DFT results

compound; symmetry; case; functional; DOS near EF (about ±0.2 eV) [states/eV per atom]; mean Fermi velocity ⟨vF⟩ [10⁵ m/s]
Re3Ir; Pm-3m; +2% biaxial strain in the (001) plane, other dimensions held; LDA+SOC; 0.778; 5.048